Task: estimate the HSE result for a Si dangling bond back-bonded to three N atoms near the Si$_{3}$N$_{4}$/GaN(1$\bar{1}$00) interface (4.5 Å into the amorphous Si3N4 from interface 1, total charge 0, reaction: Si• + H2 → Si-H + H) (remark: one path at one site in one model; the released atom ends up bonded, not free; not checked against measurements).
Answer: forward barrier 0.49 eV

Task: estimate the HISS result for an O vacancy near the interface of HfO$_{2}$ on SiO$_{2}$ on Si(110) (0.4 Å into the amorphous SiO2 from interface 3, the second interface of SiO2 with HfO2, total charge 0, reaction: Si-Si + H2 → Si-H + H-Si) (remark: one path at one site in one model; the reactants have a lower arrangement; not checked against measurements).
Answer: forward barrier 2.48 eV and reaction energy (final less initial state) -0.32 eV

Task: estimate the HSE result for a near-interface Ga dangling bond with three N back-bonds at SiO$_{2}$ on both polar faces of Al$_{0.25}$Ga$_{0.75}$N (0.6 Å into the Al0.25Ga0.75N from interface 1, the metal face, (0001), of Al0.25Ga0.75N against SiO2, total charge 0, reaction: among the atoms of Ga• + NH3, a step that breaks N-H and forms Ga-H) (remark: one path at one site in one model; a more direct path may be much lower; not checked against measurements).
Answer: forward barrier 1.48 eV and reverse barrier 0.05 eV

Q: What does HISS give for an O vacancy close to the o-HfO$_{2}$(100)/a-SiO$_{2}$ heterointerface (1.8 Å into the orthorhombic HfO2 from interface 1, total charge +1, reaction: H in the O vacancy → the vacancy + H on a nearby anion) (remark: one path at one site in one model; not checked against measurements)?
A: The forward barrier is 3.31 eV, the reverse barrier is 0.37 eV and the reaction energy (final less initial state) is 2.94 eV.

Task: estimate the r2SCAN+rVV10 result for a V_O defect in the vicinity of the interface between a-Al$_{2}$O$_{3}$ and the (001) surface of SnO (6.0 Å into the amorphous Al2O3 from interface 1, total charge 0, reaction: the O vacancy + H2 → 2 H on its cations) (remark: one path at one site in one model; not checked against measurements).
Answer: forward barrier 0.52 eV, reverse barrier 2.04 eV and reaction energy (final less initial state) -1.52 eV

Task: estimate the HISS result for a regular Si-N bond adjacent to the Si$_{3}$N$_{4}$/Si(001) interface (1.7 Å into the amorphous Si3N4 from interface 2, total charge 0, reaction: among the atoms of Si-N + H2, a step that breaks H-H and forms Si-H and N-H) (remark: one path at one site in one model; a more direct path may be much lower; not checked against measurements).
Answer: forward barrier 2.61 eV and reverse barrier 1.19 eV

Task: estimate the HSE result for an O vacancy near the interface of SiO2 on the polar faces of 4H-SiC (5.2 Å into the amorphous SiO2 from interface 1, the Si face, (0001), of 4H-SiC against SiO2, total charge 0, reaction: Si-Si + NH3 → Si-NH2 + H-Si) (remark: one path at one site in one model; an end point may not be fully relaxed; the path dips below its start; the reactants have a lower arrangement; not checked against measurements).
Answer: forward barrier 0.73 eV and reaction energy (final less initial state) -1.57 eV

Q: What does r2SCAN+rVV10 give for a Ge dangling bond, two Ge and one Si backbonds, near the SiO$_{2}$/Si$_{0.25}$Ge$_{0.75}$(001) interface with relaxed Si$_{0.25}$Ge$_{0.75}$ (0.5 Å into the Si0.25Ge0.75 from interface 2, total charge 0, reaction: Ge• + HCl → Ge-Cl + H) (remark: one path at one site in one model; the released atom ends up bonded, not free; the climb out of an intermediate well exceeds this barrier; more than one step, with one saddle converged; the reactants have a lower arrangement; not checked against measurements)?
A: The forward barrier is 0.15 eV.

Q: What does HSE give for missing O atom near the interface of an Al$_{2}$O$_{3}$ film on GaN(0001) (1.7 Å into the amorphous Al2O3 from interface 2, the N face, (000-1), of GaN against Al2O3, total charge +1, reaction: H in the O vacancy → the vacancy + H on a nearby anion) (remark: one path at one site in one model; an end point may not be fully relaxed; more than one step, with one saddle converged; not checked against measurements)?
A: The forward barrier is 2.99 eV.

Q: What does HSE give for an intact O site in the near-interface region of SiO$_{2}$ on Si(110) (0.7 Å into the amorphous SiO2 from interface 1, total charge +1, reaction: H in a bond of the channel → H on the interface's O) (remark: one path at one site in one model; the reactants have a lower arrangement; not checked against measurements)?
A: The forward barrier is 1.37 eV and the reaction energy (final less initial state) is -0.10 eV.

Q: What does r2SCAN+rVV10 give for a Ge dangling bond back-bonded to three Ge atoms near the GeO$_{2}$/Ge(111) interface (0.9 Å into the Ge from interface 2, total charge 0, reaction: Ge• + H2 → Ge-H + H) (remark: one path at one site in one model; the released atom ends up bonded, not free; not checked against measurements)?
A: The forward barrier is 1.37 eV, the reverse barrier is 0.76 eV and the reaction energy (final less initial state) is 0.61 eV.

Task: estimate the RPBE result for dangling bond on a silicon atom with two Si and one O nearest neighbors, in the vicinity of the HfO$_{2}$/Si(001) interface (0.4 Å into the Si from interface 1, the upper (001) face of Si against HfO2, total charge 0, reaction: Si-H + H2O → Si-OH + H2) (remark: one path at one site in one model; more than one step, with one saddle converged; the reactants have a lower arrangement; the start differs between HSE06 and r2SCAN; not checked against measurements).
Answer: forward barrier 1.14 eV

Q: What does r2SCAN+rVV10 give for a near-interface Si dangling bond with two Si and one Ge back-bonds in the HfO$_{2}$/SiO$_{2}$/Si-strained Si$_{0.75}$Ge$_{0.25}$(001) stack (0.4 Å into the Si0.75Ge0.25 from interface 1, the upper (001) face of Si0.75Ge0.25 against SiO2, total charge 0, reaction: Si• + NH3 → Si-NH2 + H) (remark: one path at one site in one model; the bonds that change differ from those named; the released atom ends up bonded, not free; not checked against measurements)?
A: The forward barrier is 1.41 eV.

Q: What does r²SCAN give for a Si dangling bond back-bonded to three O atoms near the interface of SiO$_{2}$ on Si$_{0.5}$Ge$_{0.5}$(001) strained to Si (3.6 Å into the amorphous SiO2 from interface 2, total charge 0, reaction: Si-H → bare Si + H on a nearby anion) (remark: one path at one site in one model; the same calculation in HSE06 missed its lab check)?
A: The forward barrier is 3.71 eV, the reverse barrier is 1.14 eV and the reaction energy (final less initial state) is 2.57 eV.

Q: What does HISS give for O-vacancy defect near the interface of an amorphous Al$_{2}$O$_{3}$ film on amorphous SiO$_{2}$ (0.9 Å into the amorphous SiO2 from interface 1, total charge 0, reaction: Si-Si + a free H atom → Si• + H-Si, or a bridge of H) (remark: one path at one site in one model; the reactants have a lower arrangement; not checked against measurements)?
A: The forward barrier is 0.11 eV and the reaction energy (final less initial state) is -0.22 eV.

Task: estimate the r²SCAN result for a threefold-coordinated Ga with a dangling bond, bonded to two As and one O, near the interface of Al$_{2}$O$_{3}$ on the Ga-terminated GaAs(001) surface (0.8 Å into the GaAs from interface 1, the upper cation-terminated (001) face of GaAs against Al2O3, total charge 0, reaction: among the atoms of Ga-H + H′2, a step that breaks Al-H and H-H and forms Ga-H and H-H) (remark: one path at one site in one model; a more direct path may be much lower; the start was held apart, and is no minimum; a doubtful saddle; no saddle lies above both ends; not checked against measurements).
Answer: forward barrier 0.00 eV

Q: What does HISS give for an As dangling-bond centre with one As, one Ga and one In neighbour near the interface of Al$_{2}$O$_{3}$ and As-terminated In$_{0.5}$Ga$_{0.5}$As(001) (1.3 Å into the In0.5Ga0.5As from interface 1, the upper As-terminated (001) face of In0.5Ga0.5As against Al2O3, total charge -1, reaction: As-H + H in a bond of the channel → bare As + H2) (remark: one path at one site in one model; an end point may not be fully relaxed; may include a change elsewhere in the stack; the path dips below its start; the reactants have a lower arrangement; not checked against measurements)?
A: The forward barrier is 0.73 eV.